[r2SCAN meta-GGA] Ba2IrO4 (No. 139), (001) facet, 6.6 Å slab: surface energy σ = 0.49 J/m^2
[GGA-PBEsol] Ni2HfSi (No. 51), (001) facet, 12.1 Å slab: WF = 4.10 eV
[HSE06 hybrid DFT] Cu2ZnSnSe4 (I-42m), Sc substituting for Cu, 1 in 10: substitution energy E_sub = -1.04 eV
[r2SCAN meta-GGA] CdIn2SiAs4 (I-42m): orientationally averaged effective hole mass (harmonic average) = 0.120 m_e, polycrystalline shear modulus in the Voigt-Reuss-Hill approximation = 31.51 GPa, Young's modulus E in the Hill approximation = 80.95 GPa, C11 = 93.10 GPa, C12 = 46.77 GPa, C13 = 49.83 GPa
[r2SCAN meta-GGA] WGa4 (Im-3m): lattice parameter a = 5.845 angstrom
[HSE06 hybrid DFT] CsTiTe2 (No. 15): formation enthalpy = -1.10 eV atom⁻¹
[r2SCAN+rVV10] CoPt3 (R-3m), (11-20) surface, 8.2 Å film: magnetic moment per atom = 0.87 μB/atom
[EAM (force field)] Fe8Co2Pd4CuNi (No. 139): bulk modulus B = 150 GPa
[SG4] Ba2Au4Sn3Sb (No. 21), substitutional Ca on the Ba site (Ca_Ba), 1/6 substitution: near-Fermi-level density of states (DOS, window half-width ≈ 0.4 eV) = 0.431 states/eV per atom
[MACE-MPA-0 (machine-learned potential)] ThFe2Si2 (No. 139): atomic volume = 15.6 Å3/atom
[rVV10+SOC] U4Re7Si6 (No. 229): near-Fermi-level density of states (DOS, window half-width ≈ 0.4 eV) = 0.896 states/eV per atom
[r2SCAN meta-GGA] TiTaIn2 (P4/mmm), (110) surface, 4.1 Å film: average nearest-neighbour interatomic distance = 2.891 angstrom, separation of the film's two opposite outermost atomic planes = 2.378 angstrom, minimum nearest-neighbour distance = 2.720 angstrom
[r2SCAN meta-GGA] Mo4Co4GeSi3 (No. 5), substitutional Al on the Si site (Al_Si) (site 1 of 2), 1/9 substitution: substitution energy E_sub = 0.10 eV
[r2SCAN meta-GGA] Sn3SiSe6O2 (No. 21): near-Fermi-level density of states (DOS, window half-width ≈ 0.4 eV) = 0.219 states/eV per atom
[SevenNet-0 (machine-learned potential)] Co6BGe2 (No. 189): atomic volume = 10.8 Å3/atom
[optB86b-vdW] Ni2AgTe3 (No. 164), neutral interstitial Ni (Ni_i), 36-site supercell, all Δμ = 0 relative to the elemental phases (remark: doubtful: it includes the strain energy of another functional's geometry): defect formation energy = -0.04 eV